First-principles data

bare Al(111) surface, band of the bend of CH bonded to two C (mixed with the C-C stretch of CH bonded to two C; the 4th highest in wavenumber of 6 such; one mode per cell) at the reacting site after the step RuCp2 → Ru(C5H5)* + C5H5*, supercell cross-section 1.1 nm²; r2SCAN+rVV10 (remark: the product may have lower forms); share of the named motion in the band 56 %
α-cristobalite SiO₂(101) surface with 4.9 single silanol groups per nm², band of the bend of OH bonded to Si (mixed with the Si-O stretch of OH bonded to Si; motion of the slab's own bonds; the higher in wavenumber of 2 such; 4 modes per cell), supercell cross-section 1.6 nm²; r2SCAN+rVV10; share of the named motion in the band 63 %
bare Ru(0001) surface, band of the bend of CH bonded to two C and Ru (mixed with the skeletal bend at Ru bonded to 10 C; skeletal bend at CH bonded to two C and two Ru; the 6th highest in wavenumber of 6 such; one mode per cell) at the reacting site after the step RuCp2 → C10H9Ru* + H* (RuCp2 dissociates at a C-H bond of a ring), supercell cross-section 1.0 nm²; r2SCAN+rVV10 (remark: the product may have lower forms); share of the named motion in the band 24 %
hydroxylated monoclinic ZrO₂(001) slab carrying 7.5 bridging OH groups per square nanometer, band of the symmetric Mo-O stretch of O bonded to Mo and two Zr (mixed with the skeletal bend at Zr bonded to seven O; skeletal bend at Zr bonded to six O; one mode per cell) at the reacting site after the step O-H* + MoO2Cl2 → O-MoO2Cl* + HCl, supercell cross-section 1.1 nm²; r2SCAN+rVV10 (remark: the product may have lower forms; less sure, as it couples to atoms that were held); share of the named motion in the band 24 %
β-Si₃N₄(0001) covered with NH₂ (6.0 nm⁻²) and NH (6.0 nm⁻²), band of the Si-N stretch of NH2 bonded to Si (mixed with the bend of NH bonded to two Si; motion of the slab's own bonds; one mode per cell) at the reacting site after the step N-H* + SiMe2(NMe2)2 → N-SiMe2(NMe2)* + HNMe2, supercell cross-section 1.5 nm²; r2SCAN+rVV10 (remark: the product may have lower forms); share of the named motion in the band 41 %
hydroxylated hexagonal La₂O₃(0001) at a coverage of 10.0 OH per nm², band of the bend of OH bonded to three La (the lower in wavenumber of 2 such; 5 modes per cell) at the reacting site after the step O-H* + MoO2Cl2 → O-MoO2Cl* + HCl, supercell cross-section 1.2 nm²; r2SCAN+rVV10 (remark: one of several forms of this termination; the product may have lower forms); share of the named motion in the band 72 %
bare Mo(110), band of the twist of CH2 bonded to C and Ru (mixed with the rock of CH2 bonded to C and Ru; the higher in wavenumber of 2 such; one mode per cell) at the reacting site after the step Ru(dmbd)(CO)3 → Ru(dmbd)(CO)2* + CO* (dmbd = 2,3-dimethylbutadiene), 1.1 nm² cell; r2SCAN+rVV10 (remark: the product may have lower forms); share of the named motion in the band 68 %
Si(100)-(2×1) with 0.5 ML NH₂ and 0.5 ML H (one of each on every dimer, NH₂ all on one side of the row), band of the wag of CH2 bonded to C and N (mixed with the umbrella of CH3 bonded to C; 3 modes per cell) at the reacting site after the step N-H* + Hf(NEtMe)4 → N-Hf(NEtMe)3* + HNEtMe, supercell cross-section 1.2 nm²; r2SCAN+rVV10 (remark: the product may have lower forms); share of the named motion in the band 54 %
amorphous InGaZnO4 with 6.9 OH per nm², band of the Ga-O stretch of O bonded to Ga and W (mixed with the W-O stretch of O bonded to Ga and W; one mode per cell) at the reacting site after the step O-WF5* + H2O → O-WF4(OH)* + HF (earlier: WF6 binds at O-H and loses F as HF), 1.2 nm² cell; r2SCAN+rVV10 (remark: one small patch, and a learned potential made the glass; the product may have lower forms; less sure, as it couples to atoms that were held); share of the named motion in the band 72 %
bare α-Al2O3(0001), band of the Al-O stretch of O bonded to three Al and Hf (mixed with the motion of the slab's own bonds; antisymmetric Al-O stretch of O bonded to two Al and Hf; one mode per cell) at the reacting site before the step HfCl3* → HfCl2* + Cl* (earlier: HfCl4 dissociates at its bond to Cl), 1.4 nm² cell; r2SCAN+rVV10 (remark: other bonds also changed, which the equation doesn't show; less sure, as it couples to atoms that were held); share of the named motion in the band 43 %
bare W(110) surface, band of the rock of CH2 bonded to C and Ru (mixed with the rock of CH3 bonded to C; C-C stretch of CH3 bonded to C; the higher in wavenumber of 2 such; one mode per cell) at the reacting site after the step Ru(dmbd)(CO)3 → Ru(dmbd)(CO)2* + CO* (dmbd = 2,3-dimethylbutadiene), supercell cross-section 1.1 nm²; r2SCAN+rVV10 (remark: the product may have lower forms); share of the named motion in the band 36 %
bare Ir(111) surface, band of the bend of CH bonded to two C, Ir and Ru (the 3rd highest in wavenumber of 3 such; 2 modes per cell) at the reacting site after the step Ru(EtCp)2 → C14H17Ru* + H* (Ru(EtCp)2 dissociates at a C-H bond of an ethyl's CH3), supercell cross-section 1.0 nm²; r2SCAN+rVV10 (remark: the product may have lower forms); share of the named motion in the band 30 %